Compound	Case	Functional	Remark	Result
glassy InGaZnO<sub>4</sub>	O atom (bonded to 2 In, 1 Ga and 1 Zn at 1.93 to 2.27 Å) (the lower in coupling of 2 such), defect-free, quenched sample 6	LAK on r2SCAN geometries	such values missed their lab check; a learned potential made the glass	¹⁷O C_Q -2.13 MHz
amorphous InGaZnO_x (In/Ga/Zn molar ratio 2/1/1)	O atom (neighbours Ga at 1.82 Å (which has 4 O), Zn at 1.88 Å (4 O), Zn at 2.01 Å (4 O), Ga at 2.22 Å (5 O); 3.53 Å from the defect) at an O vacancy (charge +2; the missing O was bonded to 2 In and 2 Zn; nearest metals Zn at 1.8 Å, Zn at 2.1 Å, In at 2.3 Å, In at 2.7 Å and Ga at 3.3 Å)	LAK on r2SCAN geometries	such values missed their lab check; a learned potential made the glass; includes a lasting rearrangement of the glass; the sign means little, as η is near 1	¹⁷O C_Q -2.14 MHz; asymmetry parameter η of the electric field gradient tensor 0.96
amorphous InGaZnO_x (In/Ga/Zn molar ratio 3/1/1)	O atom (bonded to 2 In, 1 Ga and 1 Zn; 2.89 Å from the defect) at interstitial H (charge -1; as H on metal; nearest metals Zn at 1.7 Å, In at 1.9 Å, In at 3.0 Å, In at 3.3 Å and Ga at 3.4 Å)	r2SCAN	such values missed their lab check; a learned potential made the glass; usually not the lowest form at this charge	¹⁷O C_Q 3.10 MHz; asymmetry parameter η of the electric field gradient tensor 0.74
amorphous InGaZnO_x (In/Ga/Zn molar ratio 1/3/6)	O atom (bonded to 1 In, 1 Ga and 1 Zn; 3.31 Å from the defect) at an O vacancy (charge 0; the missing O was bonded to 1 Ga and 3 Zn; nearest metals Ga at 1.6 Å, Zn at 1.6 Å, Zn at 1.9 Å, Zn at 2.5 Å and Zn at 3.3 Å)	r2SCAN	such values missed their lab check; a learned potential made the glass	¹⁷O C_Q 5.32 MHz; asymmetry parameter η of the electric field gradient tensor 0.30
amorphous oxide of In and Zn in the atomic ratio 1:2	O atom (bonded to 1 In and 3 Zn; 3.37 Å from the defect) at an O vacancy (charge 0; the missing O was bonded to 2 In and 2 Zn; nearest metals In at 2.0 Å, Zn at 2.0 Å, Zn at 2.1 Å, In at 2.4 Å and Zn at 3.4 Å)	LAK on r2SCAN geometries	such values missed their lab check; a learned potential made the glass; it may ionize in a larger cell	¹⁷O C_Q 1.33 MHz
amorphous InGaZnO_x (In/Ga/Zn molar ratio 3/1/2)	O atom (bonded to 1 In and 2 Ga; 3.50 Å from the defect) at an O vacancy (charge 0; the missing O was bonded to 2 In and 1 Ga; nearest metals In at 1.7 Å, In at 1.9 Å, Ga at 2.3 Å, In at 3.3 Å and In at 3.7 Å)	LAK on r2SCAN geometries	such values missed their lab check; a learned potential made the glass; it may ionize in a larger cell	¹⁷O C_Q 4.75 MHz
amorphous InGaZnO_x (In/Ga/Zn molar ratio 1/3/2)	O atom (bonded to 1 Ga and 3 Zn; to 1 Ga and 2 Zn without the defect; 2.70 Å from the defect) at an O vacancy holding one H (charge +1; as H on metal; the missing O was bonded to 1 In, 1 Ga and 1 Zn; nearest metals Zn at 1.7 Å, Ga at 2.0 Å, In at 2.6 Å, Ga at 3.1 Å and Ga at 3.2 Å)	r2SCAN	such values missed their lab check; a learned potential made the glass; the sign means little, as η is near 1	¹⁷O C_Q 3.49 MHz; asymmetry parameter η of the electric field gradient tensor 0.93
amorphous InGaZnO_x (In/Ga/Zn molar ratio 2/2/1)	O atom (bonded to 1 In, 2 Ga and 1 Zn; 3.90 Å from the defect) at interstitial H (charge -1; as H on metal; nearest metals Zn at 1.6 Å, In at 2.0 Å, In at 3.3 Å, Ga at 3.4 Å and In at 3.6 Å)	HSE06 on r2SCAN geometries	such values missed their lab check; a learned potential made the glass; usually not the lowest form at this charge; includes a lasting rearrangement of the glass	¹⁷O C_Q -2.57 MHz
glassy Ga<sub>2</sub>O<sub>3</sub>	O atom (bonded to 3 Ga at 1.85 to 1.93 Å), defect-free, quenched sample 4	r2SCAN	such values missed their lab check; a learned potential made the glass	¹⁷O C_Q 4.40 MHz; asymmetry parameter η of the electric field gradient tensor 0.14
amorphous oxide of In and Ga in the atomic ratio 1:1	O atom (bonded to 1 In and 2 Ga; to 1 In and 3 Ga without the defect; 2.95 Å from the defect) at an O vacancy (charge +2; the missing O was bonded to 1 In and 2 Ga; nearest metals In at 2.1 Å, Ga at 2.2 Å, Ga at 2.3 Å, Ga at 2.7 Å and Ga at 3.2 Å)	LAK on r2SCAN geometries	such values missed their lab check; a learned potential made the glass; includes a lasting rearrangement of the glass	¹⁷O C_Q -3.21 MHz
amorphous InGaZnO_x (In/Ga/Zn molar ratio 4/2/3)	O atom (bonded to 1 In, 1 Ga and 2 Zn; 2.86 Å from the defect) at interstitial H (charge -1; as H on metal; nearest metals In at 2.0 Å, In at 2.0 Å, In at 2.3 Å, Zn at 3.0 Å and Zn at 3.0 Å)	r2SCAN	such values missed their lab check; a learned potential made the glass; usually not the lowest form at this charge; includes a lasting rearrangement of the glass	¹⁷O C_Q 2.87 MHz; asymmetry parameter η of the electric field gradient tensor 0.48
amorphous InGaZnO_x (In/Ga/Zn molar ratio 4/1/1)	O atom (bonded to 2 In and 2 Ga at 1.95 to 2.28 Å), defect-free, quenched sample 1	HSE06 on r2SCAN geometries	such values missed their lab check; a learned potential made the glass	¹⁷O C_Q 1.91 MHz
amorphous In-Ga-Zn oxide (In:Ga:Zn = 2:1:3)	O atom (bonded to 3 In and 1 Zn; 3.97 Å from the defect) at interstitial H (charge -1; as a hydroxyl; nearest metals Ga at 2.4 Å, Zn at 2.5 Å, Zn at 2.5 Å, In at 2.5 Å and Zn at 2.6 Å)	LAK on r2SCAN geometries	such values missed their lab check; a learned potential made the glass; it may ionize in a larger cell; metals trap two of the electrons, and in HSE06 such forms are almost never as stable as charge +1; includes a lasting rearrangement of the glass	¹⁷O C_Q 1.82 MHz
amorphous InGaZnO_x (In/Ga/Zn molar ratio 10/1/1)	O atom (bonded to 4 In at 2.09 to 2.28 Å), defect-free, quenched sample 1	r2SCAN	such values missed their lab check; a learned potential made the glass	¹⁷O C_Q -2.72 MHz; asymmetry parameter η of the electric field gradient tensor 0.18
amorphous In-Zn oxide (In:Zn = 5:1)	O atom (bonded to 3 In and 1 Zn; 3.56 Å from the defect) at interstitial H (charge +1; as a hydroxyl; nearest metals Zn at 2.2 Å, In at 2.5 Å, In at 2.5 Å, Zn at 2.7 Å and In at 2.8 Å)	HSE06 on r2SCAN geometries	such values missed their lab check; a learned potential made the glass; the sign means little, as η is near 1	¹⁷O C_Q 1.46 MHz
amorphous oxide of Ga and Zn in the atomic ratio 1:5	O atom (bonded to 1 Ga and 3 Zn at 1.86 to 2.19 Å), defect-free, quenched sample 1	HSE06 on r2SCAN geometries	such values missed their lab check; a learned potential made the glass	¹⁷O C_Q -2.33 MHz